compound & space group & method & remark & energy relative to the I4mm structure [meV/atom] \\
\hline
ordered PbZr$_{0.5}$Ti$_{0.5}$O$_{3}$ & R3m & PBE & doubtful: it includes the strain energy of another functional's geometry & -0.49 \\
rock-salt SnP & Fm-3m & PET-OMAD-S (machine-learned potential) & - & -8.25 \\